Calculated properties

According to Stillinger-Weber (force field), orthorhombic Hg$_{3}$ZnS$_{2}$Se$_{2}$ (Cmm2) (remark: without LO-TO splitting) has a top zone-centre optical mode of 400 cm-1.
According to r2SCAN, trigonal CaSn$_{2}$Te$_{3}$ (P-3m1) (remark: without LO-TO splitting) has a top zone-centre optical mode of 186 cm-1.
At the PET-MAD-S 1.6 (machine-learned potential) level, orthorhombic Cs$_{4}$Au$_{2}$PBi (Amm2) (remark: without LO-TO splitting) shows a top zone-centre optical mode of 300 cm-1.
According to PBEsol, monoclinic Ga3AlBi3As (Pm) (remark: without LO-TO splitting) has a top zone-centre optical mode of 311 cm-1.
At the r2SCAN+D3(BJ) level, Rb2ZrCl6 (R-3) (+1.2% biaxial strain in the (11-20) plane) (remark: without LO-TO splitting) shows a top zone-centre optical mode of 331 cm-1.
According to r2SCAN, tetragonal Cd$_{3}$Mg$_{2}$SeTe$_{4}$ (I-4m2) (remark: without LO-TO splitting) has a top zone-centre optical mode of 273 cm-1.
According to HSE06, monoclinic MgCd$_{2}$HgSeTe$_{3}$ (Cm) (remark: without LO-TO splitting) has a top zone-centre optical mode of 266 cm-1.
At the PET-OMAD-S (machine-learned potential) level, orthorhombic TiPtSi (Pnma) (remark: without LO-TO splitting) shows a top zone-centre optical mode of 435 cm-1.
According to HSE06, rhombohedral Cu$_{3}$TaS$_{3}$Te (R3m) ([0001], [1-100] shear strain component = +1.12%) (remark: without LO-TO splitting) has a top zone-centre optical mode of 427 cm-1.
At the PBEsol level, luzonite (Cu$_{3}$AsS$_{4}$) (+2% uniaxial strain parallel to [100]) (remark: without LO-TO splitting) shows a top zone-centre optical mode of 325 cm-1.
According to r2SCAN, tetragonal Ca$_{4}$GeS$_{5}$ (I4) (remark: without LO-TO splitting) has a top zone-centre optical mode of 258 cm-1.
At the PBEsol0 level, Ruddlesden-Popper dibarium stannate (I4/mmm) ([001], [100] shear strain component = +1.5%) (remark: without LO-TO splitting) shows a top zone-centre optical mode of 639 cm-1.
At the r2SCAN level, monoclinic Pb$_{2}$HfGeN$_{4}$ (Cm) (constrained to the Sn$_{2}$HfGeN$_{4}$ lattice) (remark: without LO-TO splitting) shows a top zone-centre optical mode of 851 cm-1.
According to HSE06, cubic CaSiO3 perovskite (Pm-3m) (+4.5% biaxial strain in the (110) plane) (remark: without LO-TO splitting) has a top zone-centre optical mode of 707 cm-1.
At the PET-OMat-S (machine-learned potential) level, orthorhombic Cd$_{5}$Hg$_{2}$S$_{6}$Se (Imm2) (+2% uniaxial strain parallel to [100]) (remark: without LO-TO splitting) shows a top zone-centre optical mode of 263 cm-1.
According to PET-OMAD-S (machine-learned potential), tetragonal YFe$_{2}$Si$_{2}$ (I4/mmm) (remark: without LO-TO splitting) has a top zone-centre optical mode of 428 cm-1.
At the LDA level, rhombohedral Sc$_{2}$GeSe (R-3m) ([0001], [1-100] shear strain component = +1.12%) (remark: without LO-TO splitting) shows a top zone-centre optical mode of 270 cm-1.
According to PBEsol, orthorhombic Nb$_{3}$MoRu$_{2}$ (Cmmm) ((001) in-plane biaxial strain of +1.5%, no out-of-plane cell relaxation) (remark: without LO-TO splitting) has a top zone-centre optical mode of 235 cm-1.
According to vdW-DF-cx, trigonal InSiTe$_{3}$ (P-31m) (remark: without LO-TO splitting) has a top zone-centre optical mode of 483 cm-1.
At the r2SCAN level, CsPbBr3 (I4/mcm) (-0.8% biaxial strain in the (110) plane) (remark: without LO-TO splitting) shows a top zone-centre optical mode of 160 cm-1.
At the PBEsol level, orthorhombic SrLaKSSe$_{2}$ (Cmcm) (remark: without LO-TO splitting) shows a top zone-centre optical mode of 244 cm-1.
According to r2SCAN+D3(BJ), NBrCl (P-1) (+2.4% biaxial strain in the (100) plane, other dimensions held) (remark: without LO-TO splitting) has a top zone-centre optical mode of 2405 cm-1.
At the GFN1-xTB (tight binding) level, orthorhombic B$_{4}$NAs$_{3}$ (Amm2) (remark: without LO-TO splitting) shows a top zone-centre optical mode of 861 cm-1.
According to PBEsol, orthorhombic NbRuMo$_{2}$ (Imm2) (remark: without LO-TO splitting) has a top zone-centre optical mode of 248 cm-1.
According to MACE-MPA-0 (machine-learned potential), orthorhombic YPd (Cmcm) (+2.4% [010] uniaxial strain, lateral dimensions fixed) (remark: without LO-TO splitting) has a top zone-centre optical mode of 131 cm-1.
According to PET-OMat-S (machine-learned potential), YScGaN3 (P3m1) (remark: without LO-TO splitting) has a top zone-centre optical mode of 599 cm-1.
According to PBEsol, rhombohedral GdKO$_{2}$ (R-3m) (remark: without LO-TO splitting) has a top zone-centre optical mode of 489 cm-1.
At the Stillinger-Weber (force field) level, trigonal Cd$_{5}$ZnSe$_{4}$Te$_{2}$ (P3m1) (remark: without LO-TO splitting) shows a top zone-centre optical mode of 300 cm-1.
According to rVV10, Mo4S3SeTe4 (P3m1) (+0.8% biaxial strain in the (0001) plane) (remark: without LO-TO splitting) has a top zone-centre optical mode of 397 cm-1.
According to HSE06, cubic Ca$_{6}$HfSe$_{2}$S$_{6}$ (Fm-3m) (remark: without LO-TO splitting) has a top zone-centre optical mode of 307 cm-1.
At the PET-OMAD-S+D3(BJ) (machine-learned potential) level, cubic LiCaZrAu (F-43m) (remark: without LO-TO splitting) shows a top zone-centre optical mode of 343 cm-1.
According to PET-OMat-S+D3(BJ) (machine-learned potential), orthorhombic CuGaSeTe (I2$_{1}$2$_{1}$2$_{1}$) (ε$_{biax}$ = +0.8% in the (100) plane) (remark: without LO-TO splitting) has a top zone-centre optical mode of 222 cm-1.